B20 OsSi, temperature: 300, doping: 20 by a constant relaxation time in r2SCAN -> n-type Seebeck coefficient S (CRTA, n = 10²⁰ cm⁻³, T = 300 K) -381 μV K⁻¹, CRTA Seebeck coefficient α at a p-type carrier density of 10²⁰ cm⁻³ and 300 K 264 μV K⁻¹